Formula & Symmetry & Theory & Result \\
\hline
La$_{5}$Ag$_{2}$Ga$_{2}$ & Cmce & r²SCAN & Ga 4s electron count per atom (filled states) 1.1; occupied Ga 4s band centre relative to E$_{F}$ -5.90 eV; Ga 4p electron count per atom (filled states) 2.2; occupied Ga 4p band centre relative to E$_{F}$ -1.35 eV \\
TlGeBr$_{2}$Cl & Cm & r2SCAN+rVV10 & Tl 6s electron count per atom (filled states) 2.0; occupied Tl 6s band centre relative to the VBM -5.55 eV; Tl 6p electron count per atom (filled states) 0.7; Ge 4s electron count per atom (filled states) 1.9; occupied Ge 4s band centre relative to the VBM -7.20 eV; Ge 4p electron count per atom (filled states) 1.7 \\